Computed values

GGA-PBEsol run on BaMoS₄ (space group I4₁/a), ε = -3% along [001], all other strain components zero (remark: doubtful: the result may have an error that comes from the set-up or the analysis) finished: electron band mass = 1.46 m₀
GGA-PBEsol run on InAlAsSb (space group P3m1), (101̄0) in-plane biaxial strain of +0.75% (remark: without LO-TO splitting) finished: highest Γ-point phonon frequency = 335 cm⁻¹
GGA-PBEsol run on BaAl2ZrO6 (space group P4/mmm) finished: elastic stiffness constant C33 = 354.5 GPa, elastic stiffness constant C44 = 145.6 GPa
LDA run on InB₂P₃ (space group Cmcm) finished: N(E) within ~0.4 eV of E_F = 0.177 states/eV per atom
PW91 run on Pb₂STe (space group P4/mmm) finished: calculated band-gap energy = 0.15 eV
GGA-PBEsol run on CsFeBr₄ (space group P4/mmm) finished: largest on-site spin moment = 3.509 Bohr magnetons
GGA-PBE run on lead titanate (space group Amm2) finished: direction-averaged hole mass m_h (harmonic mean) = 0.503 m₀
GGA-PBE run on gamma-molybdenum monocarbide finished: Debye temperature from elastic wave velocities = 804.5 K [experiment: MoC (phase not stated): Debye temperature = 620 K]
HSE06 run on Mg6CdZnO8 (space group P4/mmm) finished: calculated band-gap energy = 2.94 eV
rev-vdW-DF2 run on Pt3SeS5 (space group P3m1), +3% biaxial strain in the (0001) plane finished: ε_⊥ (normal to the (0001) plane) = -5.279 %
GGA-PBEsol run on LiCaGaP₂ (space group I4̄m2) finished: density = 3.304 g/cc, nearest-neighbor distance averaged over all atoms = 2.572 Å, length of lattice vector a = 3.807 Å, c lattice constant = 12.39 Å, ⟨d⟩ from the Ca site to its 8 NNs = 3.122 Å
GW (G₀W₀@PBEsol) run on HfZr₃O₈ (space group P4̄m2) finished: calculated direct band gap = 5.781 eV
LDA run on Nb₃Mo₃AgAl (space group Pmm2), ε = +2.4% along [010], all other strain components zero finished: N(E) within ~0.2 eV of E_F = 1.105 states/eV per atom
r²SCAN run on YInN2 (space group P21/m) (remark: doubtful: it includes the strain energy of another functional's geometry) finished: ΔE relative to the Cmmm configuration = 2.957 meV per atom
r²SCAN run on Ni₄InBi (space group P6̄m2) finished: atomic volume = 14.3 Å³ per atom
GGA-PBE run on InGa₂AlO₆ (space group Cm), (001) biaxial strain, ε_∥ = +1.6%, ε_⊥ = 0 (remark: doubtful) finished: direction-averaged hole mass m_h (harmonic mean) = 7.227 m₀